Computed values

Task: estimate the transition-state theory on r2SCAN+rVV10 result for Si/Al(100) (single adatom) (remark: this method missed its lab check on barriers).
Answer: per-path rate constant for hopping in the lowest-barrier direction at 25 °C 6.5e-05 s⁻¹, per-path rate constant for hopping in the lowest-barrier direction at 100 °C 0.16 s⁻¹, per-path rate constant for hopping in the lowest-barrier direction at 250 °C 1200 s⁻¹ and per-path rate constant for hopping in the lowest-barrier direction at 400 °C 170000 s⁻¹

Task: estimate the DFT (r2SCAN) result for Au-doped Σ5 (210)[001] symmetric tilt grain boundary of bcc Mo (solute on the roomiest Mo site, 0.89 nm² of boundary per solute atom) (remark: this method missed its lab check).
Answer: solute segregation energy, referenced to a substitutional site in bulk Mo (negative values favour segregation) -1.36 eV

Task: estimate the RPBE at r2SCAN's lattice result for B on Be's site in wurtzite BeO in P63mc (charge -1, Cs symmetry).
Answer: ⟨d(B–O)⟩ over 3 O neighbors of the defect B 1.542 Å

Q: What does ωB97X-D3(BJ) give for the reactant complex of the gas-phase protolysis NiCl2 + H2O2 → Ni(OOH)Cl + HCl (triplet)?
A: The Ni–Cl distance (bond broken in the reaction) is 2.14 Å, the Mayer bond order of the Ni–Cl bond broken in the reaction is 0.93, the H–O distance (bond broken in the reaction) is 0.98 Å, the Mayer bond order of the H–O bond broken in the reaction is 0.93, the Ni–O distance (bond formed in the reaction) is 2.05 Å and the Mayer bond order of the Ni–O bond formed in the reaction is 0.37.